{"formula": "amorphous InZnO_x (In/Zn = 1/1)", "case": "O atom (bonded to 1 In and 2 Zn; 2.91 Å from the defect) at interstitial H (charge +1; as a hydroxyl; nearest metals In at 2.6 Å, In at 2.7 Å, In at 2.8 Å, Zn at 3.0 Å and In at 3.1 Å)", "xc": "HSE06 on r²SCAN geometries", "remark": "such values missed their lab check; a learned potential made the glass", "electric quadrupole coupling constant C_Q of the O-17 nucleus [MHz]": 4.65}
{"formula": "amorphous InZnO_x (In/Zn = 1/2)", "case": "O atom (bonded to 3 In and 1 Zn; 3.95 Å from the defect) at interstitial H (charge +1; as a hydroxyl; nearest metals Zn at 2.5 Å, Zn at 2.5 Å, Zn at 2.7 Å, Zn at 2.7 Å and In at 2.8 Å)", "xc": "r2SCAN", "remark": "such values missed their lab check; a learned potential made the glass; the sign means little, as η is near 1", "electric quadrupole coupling constant C_Q of the O-17 nucleus [MHz]": 2.35, "asymmetry parameter η of the electric field gradient tensor": 0.92}
{"formula": "amorphous Ga-Zn oxide (Ga:Zn = 2:1)", "case": "O atom (bonded to 3 Ga and 1 Zn; 3.28 Å from the defect) at interstitial H (charge +1; as a hydroxyl; nearest metals Ga at 2.4 Å, Ga at 2.5 Å, Zn at 2.5 Å, Ga at 2.6 Å and Ga at 3.4 Å)", "xc": "r2SCAN", "remark": "such values missed their lab check; a learned potential made the glass; includes a lasting rearrangement of the glass; the sign means little, as η is near 1", "electric quadrupole coupling constant C_Q of the O-17 nucleus [MHz]": 2.22, "asymmetry parameter η of the electric field gradient tensor": 0.93}
{"formula": "amorphous Ga-Zn oxide (Ga:Zn = 5:1)", "case": "O atom (bonded to 3 Ga at 1.84 to 1.96 Å), defect-free, quenched sample 4", "xc": "HSE06 on r²SCAN geometries", "remark": "such values missed their lab check; a learned potential made the glass", "electric quadrupole coupling constant C_Q of the O-17 nucleus [MHz]": 5.54}
{"formula": "amorphous InZnO_x (In/Zn = 5/1)", "case": "O atom (bonded to 2 In and 2 Zn at 2.09 to 2.17 Å), quenched sample no. 3, free of defects", "xc": "HSE06 on r²SCAN geometries", "remark": "such values missed their lab check; a learned potential made the glass", "electric quadrupole coupling constant C_Q of the O-17 nucleus [MHz]": 3.29}
{"formula": "Ga2O3 in the amorphous state", "case": "O atom (bonded to 3 Ga; 3.17 Å from the defect) at an O vacancy holding two H (charge +2; as one H on metal and a hydroxyl; the missing O was bonded to 3 Ga; nearest metals Ga at 1.8 Å, Ga at 1.8 Å, Ga at 2.3 Å, Ga at 2.9 Å and Ga at 3.3 Å)", "xc": "HSE06 on r²SCAN geometries", "remark": "such values missed their lab check; a learned potential made the glass", "electric quadrupole coupling constant C_Q of the O-17 nucleus [MHz]": 5.72}
{"formula": "amorphous In-Ga-Zn-O (In:Ga:Zn = 3:1:1)", "case": "O atom (bonded to 1 In and 3 Zn; 3.74 Å from the defect) at interstitial H (charge -1; as a hydroxyl; nearest metals In at 2.3 Å, Zn at 2.3 Å, Zn at 2.6 Å, In at 2.7 Å and In at 2.8 Å)", "xc": "LAK on r²SCAN geometries", "remark": "such values missed their lab check; a learned potential made the glass; it may ionize in a larger cell; metals trap two of the electrons, and in HSE06 such forms are almost never as stable as charge +1", "electric quadrupole coupling constant C_Q of the O-17 nucleus [MHz]": 1.57}
{"formula": "amorphous In-Ga-Zn-O (In:Ga:Zn = 1:1:4)", "case": "O atom (bonded to 1 In, 2 Ga and 1 Zn; 2.59 Å from the defect) at interstitial H (charge -1; as H on metal; nearest metals Zn at 1.6 Å, Ga at 2.2 Å, Ga at 2.6 Å, Ga at 3.0 Å and Zn at 3.1 Å)", "xc": "HSE06 on r²SCAN geometries", "remark": "such values missed their lab check; a learned potential made the glass; usually not the lowest form at this charge; includes a lasting rearrangement of the glass; the sign means little, as η is near 1", "electric quadrupole coupling constant C_Q of the O-17 nucleus [MHz]": 2.36}
{"formula": "amorphous In-Ga-Zn-O (In:Ga:Zn = 1:1:2)", "case": "O atom (bonded to 1 In, 2 Ga and 1 Zn; 3.36 Å from the defect) at an O vacancy (charge +2; the missing O was bonded to 4 Zn; nearest metals Zn at 2.2 Å, Zn at 2.5 Å, Zn at 2.6 Å, Ga at 3.3 Å and Ga at 3.6 Å)", "xc": "HSE06 on r²SCAN geometries", "remark": "such values missed their lab check; a learned potential made the glass", "electric quadrupole coupling constant C_Q of the O-17 nucleus [MHz]": 2.18}
{"formula": "amorphous Ga-Zn oxide (Ga:Zn = 1:2)", "case": "O atom (neighbours Ga at 1.81 Å (which has 4 O), Zn at 1.93 Å (4 O), Ga at 2.21 Å (5 O); 2.85 Å from the defect) at interstitial H (charge -1; as H on metal; nearest metals Zn at 1.6 Å, Zn at 1.7 Å, Ga at 2.7 Å, Zn at 3.0 Å and Ga at 3.5 Å)", "xc": "r2SCAN", "remark": "such values missed their lab check; a learned potential made the glass; usually not the lowest form at this charge; includes a lasting rearrangement of the glass", "electric quadrupole coupling constant C_Q of the O-17 nucleus [MHz]": -5.25, "asymmetry parameter η of the electric field gradient tensor": 0.78}
{"formula": "amorphous In-Ga-Zn-O (In:Ga:Zn = 2:3:1)", "case": "O atom (bonded to 1 In, 1 Ga and 1 Zn; 3.39 Å from the defect) at an O vacancy (charge 0; the missing O was bonded to 2 Ga and 1 Zn; nearest metals Ga at 1.5 Å, Zn at 1.8 Å, In at 2.5 Å, Ga at 3.0 Å and Zn at 3.2 Å)", "xc": "LAK on r²SCAN geometries", "remark": "such values missed their lab check; a learned potential made the glass", "electric quadrupole coupling constant C_Q of the O-17 nucleus [MHz]": 1.71}
{"formula": "amorphous In-Ga-Zn-O (In:Ga:Zn = 1:3:2)", "case": "O atom (bonded to 2 Ga and 1 Zn; to 1 In, 2 Ga and 1 Zn without the defect; 3.66 Å from the defect) at an O vacancy holding one H (charge -1; as H on metal; the missing O was bonded to 2 In, 1 Ga and 1 Zn; nearest metals Ga at 2.1 Å, In at 2.2 Å, Zn at 2.2 Å, In at 2.4 Å and Zn at 3.2 Å)", "xc": "HSE06 on r²SCAN geometries", "remark": "such values missed their lab check; a learned potential made the glass; it may ionize in a larger cell; metals trap two of the electrons, and in HSE06 such forms are almost never as stable as charge +1", "electric quadrupole coupling constant C_Q of the O-17 nucleus [MHz]": 4.63}